First-principles data

When tetragonal Mn1 Ru3 Ti4 (P4/mmm, No. 123) is calculated with DFT-r2SCAN, the mass density is 7.94 g/cm3, the E_hull (compound itself excluded from the hull) is 5 meV/atom, the energy of cohesion is 5.77 eV per atom and the DOS at EF is 0.33 per eV per atom.
We ran DFT-PBEsol on the (11-21) face of trigonal Cr2 Ga1 V3 (P-3m1, No. 164) (no spin) and found that its vacuum work function is 4.25 eV.
We ran DFT-r2SCAN on the (010) face of monoclinic Ag2 Cd1 S1 Sn1 Te3 (Cm, No. 8) and found that its surface energy per unit area is 0.34 J/m².
We ran the RPA on the bulk modulus (on r²SCAN's orbitals) on triclinic ordered In0.5GaAl0.5O3 (P-1, No. 2) and found that its bulk modulus K calculated within the RPA is 174.1 GPa.
We ran DFT-r2SCAN on tetragonal Li2 O4 Si1 Sr1 (I-42m, No. 121) and found that its mass density is 3.62 g/cm3 and its energy of cohesion is 5.51 eV per atom.
We ran DFT-r2SCAN on tetragonal perovskite SrSnO3 and found that its mass density is 6.38 g/cm3, its E_hull (compound itself excluded from the hull) is 7 meV/atom and its energy of cohesion is 5.19 eV per atom. In experiments on SrSnO3 (perovskite, Pnma), the density is 6.434 g/cm³ (from unit-cell volume).
We ran DFT-r2SCAN on the (110) face of monoclinic Fe1 O6 Sr3 (P21/c, No. 14) and found that its surface energy per unit area is 0.63 J/m².
When monoclinic Ba1 In2 P2 (P21/m, No. 11) is calculated with DD-RSH-CAM with spin-orbit coupling, the calculated smallest vertical gap relative to the band gap Eg, both from DD-RSH-CAM is 0.01 eV.
We ran DFT-r2SCAN on cubic Br8 Mg1 Rb6 (Fm-3m, No. 225) and found that its magnetization M is 0.00 μB/atom.
When rhombohedral Fe1 La2 Li1 O6 (R-3, No. 148) is calculated with r²SCAN+U, the heat of formation is -2.76 eV per atom.
When the (001) face of tetragonal Ca1 In7 Pt2 (I4/mmm, No. 139) is calculated with r²SCAN+rVV10, the surface energy per unit area is 0.81 J/m².
We ran r²SCAN+rVV10 on LaMg2Ni (Cmcm) and found that its compression modulus is 55 GPa.
When Ba2Mg(BO3)2 (R-3m) is calculated with derived from r²SCAN and from AFQMC on cohesion (with the RPA's size correction), the cohesive energy density (CED) by auxiliary-field QMC is 0.494 eV/Å³.
We ran DFT-r2SCAN on the (010) face of monoclinic Ba2 Fe2 Li1 N3 (C2/c, No. 15) and found that its surface energy per unit area is 0.82 J/m².
When monoclinic Ca6 Co3 Fe1 O12 (C2, No. 5) is calculated with r²SCAN+U, the compression modulus is 145 GPa.
When tetragonal O4 V1 Zn2 (P4122, No. 91) is calculated with DFT-r2SCAN, the volume is 10.6 A^3/atom.